Computed values

| crystal | symmetry | functional | result |
|---|---|---|---|
| Sr2PbF6 | Immm | DFT (r2SCAN) | mean atomic volume 16.6 A^3/atom |
| UMn2Ge2 | I4/mmm | DFT (r2SCAN) | absorption cross section per unit volume of a small sphere in water from 400 to 700 nm 14 μm²/μm³; absorption cross section per unit volume of a small sphere in water from 700 to 1350 nm 5.3 μm²/μm³ |